First-principles data

- B8 beryllium telluride: DFT-PBE volume 19.3 Å³/atom
- ZnGeO2 (P4/nmm): rev-vdW-DF2 (remark: doubtful) hole mass (harmonic mean over directions) 0.969 m_e